Compound, System, Theory, Remark, Quadrupole coupling constant C_Q of ¹¹⁵In [MHz], EFG asymmetry parameter η
a-InGaZnO4, "In atom (neighbours O at 2.05, 2.07, 2.21 and 2.25 Å; H at 1.84 Å; nearest metal In at 3.08 Å; 1.84 Å from the defect) at an O vacancy holding one H (charge +1; as H on metal; the missing O was bonded to 2 In and 1 Zn; nearest metals In at 2.0 Å, In at 2.2 Å, Zn at 2.6 Å, Ga at 3.4 Å and Ga at 3.6 Å)", LAK on r2SCAN geometries, "such values missed their lab check, which had only other elements; a learned potential made the glass; includes a lasting rearrangement of the glass", -228, 0.73